Calculated properties

compound & system & theory & remark & result \\
\hline
amorphous InGaZnO$_{4}$ quenched at 270 K/ps & Zn atom (bonded to 5 O; to 4 O without the defect; 3.69 Å from the defect) at an O vacancy (charge 0; the missing O was bonded to 1 In, 1 Ga and 2 Zn; nearest metals Zn at 1.7 Å, Zn at 1.7 Å, Ga at 1.7 Å, In at 2.4 Å and In at 3.4 Å) & HSE06 on r2SCAN geometries & such values missed their lab check; a learned potential made the glass; includes a lasting rearrangement of the glass & ⁶⁷Zn C_Q -36.2 MHz \\
alpha-cristobalite SiO$_{2}$ (101) surface carrying 4.9 × 10¹⁴ single silanols/cm² & band of the O-H stretch of OH bonded to Mo (one mode per cell) at the reacting site after the step O-MoCl4* + H2O + H2O → O-MoCl3(OH)* + HCl + H2O (earlier: MoCl5 binds at O-H and loses Cl as HCl), 1.6 nm² cell & PBEsol & the product may have lower forms & mean bond length ⟨r⟩ of the stretching bonds 0.983 Å \\